Simulation summary

TlHgBrF₂ (P2₁/m)
functional: r2SCAN+rVV10 shifted to the HSE06 gap
photon energy hν at the 1 per micron onset of direct absorption: 2.84 eV
calculated excess of the optical onset over the energy gap: 0.27 eV
photon energy hν at the 10 per micron onset of direct absorption: 3.61 eV
α_direct at λ = 589 nm: 0.00 per μm
ideal solar conversion efficiency of a 0.5 micron thick PV cell without phonon-assisted absorption: 5.7 %

BiGaCr₂S₆ (P2₁/m)
functional: DFT (r2SCAN)
net magnetization: 0.00 μB per atom

MnIr3 (Cmmm)
functional: DFT (r2SCAN)
N(E_F): 0.89 per eV per atom

Ti3Au4In (P4/mmm)
functional: DFT (r2SCAN)
net magnetization: 0.29 T
spin polarisation at the Fermi level: 24 %

LaRh2Pt (R-3m)
functional: DFT (r2SCAN)
elastic stiffness C11: 254 GPa
elastic stiffness C12: 140 GPa
elastic stiffness C13: 105 GPa
elastic stiffness C33: 272 GPa
elastic stiffness C44: 55.8 GPa
elastic stiffness C14: 15.9 GPa

KHg5Cl11 (C2/m)
functional: r2SCAN+rVV10 shifted to the HSE06 gap
refractive index n (λ → ∞): 1.91
high-frequency dielectric constant: 3.65
refractive index at a wavelength of 589 nm: 1.96
birefringence in the long-wavelength limit: 0.257
589 nm birefringence: 0.279
V_d: 28

LaCuGeF (P4/nmm)
functional: DFT (r2SCAN)
formation energy per atom: -1.88 eV per atom

Cs₂GeCl₄ (I4/mmm)
functional: r2SCAN+rVV10
energy above the convex hull: 20 meV per atom
E_coh: 3.34 eV per atom
mass density: 3.43 g/cc

Hf₃Ti₃CoAs₂ (P6̄2m)
functional: DFT (r2SCAN)
ε″ (interband, 3 eV): 18
ε″ (interband, 5 eV): 11

La₂Co₂Zn (C2/c)
functional: DFT (r2SCAN)
magnitude of C_Q(Co): 19.2 MHz
highest nuclear quadrupole resonance frequency of cobalt: 3.74 MHz
electric field gradient (EFG) V_zz at zinc nuclei: -6.48 ×10²¹ V/m²
EFG asymmetry parameter η at the Zn site: 0.04
magnitude of C_Q(Zn): 19.1 MHz
highest nuclear quadrupole resonance frequency of zinc: 5.73 MHz

CsNiAsF6 (C2)
functional: r2SCAN+U
mean Bader effective charge Q_B of Cs: 0.95 e
mean Bader effective charge Q_B of Ni: 1.49 e
mean Bader effective charge Q_B of As: 2.05 e
mean Bader effective charge Q_B of F: -0.75 e

ScPd₅ (P6̄2m)
functional: DFT (r2SCAN)
hyperbolic spectral bandwidth Δ(ħω): 0.00 eV
absorptive part ε_2 of the interband dielectric function averaged from 800 to 2500 nm: 31

RbHgFe₂Cl₈ (C2/m)
functional: r2SCAN+U+rVV10 shifted to the HSE06 gap
n (λ = 589 nm, E at 3° to a): 0.89
refractive index along the b axis at 589 nm: 0.91
index of refraction at 589 nm almost perpendicular to the ab-plane: 1.92

Tl₂BaTcI₈ (P1̄)
functional: r2SCAN+rVV10
calculated band gap: 0.85 eV

Y₃Ag₃TeS₈ (R3̄m)
functional: DFT (r2SCAN)
cell volume per atom: 22.8 Å3/atom

Sc₅Ru₄Cd (P4/mmm)
functional: DFT (r2SCAN)
spectral position of the reflectivity minimum: 440 nm
dip reflectivity R_dip: 40 %

Sr₃PdGe₃ (C2/m)
functional: DFT (r2SCAN)
cell volume per atom: 26.6 Å3/atom

InAm₂SbO₇ (Imma)
functional: DFT (r2SCAN)
effective mass of electrons: 6.80 m_0

FePtAs6 (C2/m)
functional: hybrid DFT (HSE06)
calculated direct gap E_g^dir: 0.35 eV
calculated E_g (with SOC): 0.32 eV
calculated minimum direct band gap with spin-orbit coupling: 0.40 eV

NbRu₂Pt (P4/mmm)
functional: DFT (r2SCAN)
unscreened Drude ħω_p: 6.13 eV
unscreened plasma energy (minimum over polarisation directions): 5.63 eV
lowest volume plasmon energy E_p: 13.08 eV
solar absorptivity of the opaque material: 34 %
T_vis of a 10 nm film: 8 %
hyperbolic spectral bandwidth Δ(ħω): 0.00 eV

FeZn₄ (I4/m)
functional: DFT (r2SCAN)
electric field gradient (EFG) V_zz at iron nuclei: -1.77 ×10²¹ V/m²
EFG asymmetry parameter η at the Fe site: 0.00
electric field gradient (EFG) V_zz at zinc nuclei: 2.88 ×10²¹ V/m²
EFG asymmetry parameter η at the Zn site: 0.79
magnitude of C_Q(Zn): 8.49 MHz
highest nuclear quadrupole resonance frequency of zinc: 2.33 MHz

FeNi₂Rh₅ (I4/mmm)
functional: DFT (r2SCAN)
net magnetization: 0.80 T
spin polarisation at the Fermi level: -16 %

Bi₃GaSb₂O₁₁ (Pc)
functional: hybrid DFT (HSE06)
calculated direct gap E_g^dir: 4.32 eV
calculated E_g (with SOC): 3.88 eV
calculated minimum direct band gap with spin-orbit coupling: 3.91 eV

Cr₅MnIr₆ (Immm)
functional: DFT (r2SCAN)
cell volume per atom: 13.6 Å3/atom